Hg16TaZr15 (space group I4/mmm, no. 139)
functional: r²SCAN+rVV10
density of states within about 0.4 eV of the Fermi level: 0.873 states/eV per atom